At the HSEsol level, hexagonal Cu$_{2}$Ag [#194] (remark: without LO-TO splitting) shows a highest Γ-point phonon frequency of 230 cm-1. At the GGA-PBEsol level, Ge2SSeTe2 [C2] (remark: without LO-TO splitting) shows a highest Γ-point phonon frequency of 351 cm-1. At the GGA-PBEsol level, In4Al3Sb3As4 [R3m] (on the lattice of In4Ga3Sb3As4) (remark: without LO-TO splitting) shows a highest Γ-point phonon frequency of 344 cm-1. According to PET-MAD-S 1.6 (machine-learned potential), rhombohedral Mo$_{2}$VN$_{3}$ [#155] (remark: without LO-TO splitting) has a highest Γ-point phonon frequency of 551 cm-1. At the HISS level, NbRu2Zn [Fm-3m] (at 10 GPa) (remark: without LO-TO splitting) shows a highest Γ-point phonon frequency of 232 cm-1. According to SevenNet-l3i5 (machine-learned potential), La2MgZnN [P4/mmm] (at 4.5 GPa) (remark: without LO-TO splitting) has a highest Γ-point phonon frequency of 467 cm-1. At the HSE level, Ta3Pd [Pm-3n] (remark: doubtful: the k-mesh, or the interpolation on it, may be too coarse; without LO-TO splitting) shows a highest Γ-point phonon frequency of 268 cm-1. At the r²SCAN level, triclinic manganese(II) orthovanadate (Mn$_{3}$V$_{2}$O$_{8}$) [#2] (at the lattice parameters of Zn$_{3}$V$_{2}$O$_{8}$) (remark: without LO-TO splitting) shows a highest Γ-point phonon frequency of 851 cm-1. According to r²SCAN, rhombohedral PtPdBr$_{6}$ [#148] (at the lattice parameters of NiPtBr$_{6}$) (remark: doubtful: a missing or small moment may come from starting with too little spin, or none; without LO-TO splitting) has a highest Γ-point phonon frequency of 210 cm-1. According to PET-OMAD-S (machine-learned potential), monoclinic Sr$_{4}$GeTeI$_{2}$ [#10] (uniaxial strain ∥ [100]: -1.5%) (remark: without LO-TO splitting) has a highest Γ-point phonon frequency of 160 cm-1. At the r2SCAN+D3(BJ)-ATM level, rhombohedral CdMg$_{3}$STe$_{3}$ [#160] (remark: without LO-TO splitting) shows a highest Γ-point phonon frequency of 305 cm-1. According to LDA, Ge2SSe2Te [P3m1] (remark: without LO-TO splitting) has a highest Γ-point phonon frequency of 336 cm-1. According to r²SCAN, ScGaAl2N4 [Pmm2] (+2% biaxial strain in the (001) plane) (remark: without LO-TO splitting) has a highest Γ-point phonon frequency of 716 cm-1. At the GGA-PBEsol level, TiWC [Pmn21] (remark: without LO-TO splitting) shows a highest Γ-point phonon frequency of 723 cm-1. According to GGA-PBEsol, LaLiSTe [R-3m] (remark: without LO-TO splitting) has a highest Γ-point phonon frequency of 307 cm-1. At the HSEsol level, tetragonal SnZn$_{2}$Ti$_{3}$ [#123] (at the lattice parameters of Ti$_{3}$Zn$_{2}$Ga) (remark: without LO-TO splitting) shows a highest Γ-point phonon frequency of 276 cm-1.